First-principles data

rev-vdW-DF2 gives the Langmuir–Hinshelwood step Ir(acac)2* + O* → Ir(acac)* + CH3C(O)2CHC(CH3)O* over Ir(100) (acac: acetylacetonate) (remark: the saddle is only one stage's, and another may be higher; the barrier may be too low, as DFT didn't follow the whole path; the barrier may be far too high, as the path may not begin at the reactant's lowest pose; DFT didn't follow the whole path; the saddle is mainly another motion than the bond's breaking) a breaking Ir-O bond distance at the TS of 3.15 angstrom, a C-O bond length in the transition state (forming bond) of 1.37 angstrom, a transition-state imaginary-mode wavenumber with immobile slab atoms, sign dropped of 44 cm^-1, a net atomic Bader charges summed over the adsorbate in the transition state of -1.38 e and a ZPE difference between transition state and initial state of 0.05 eV.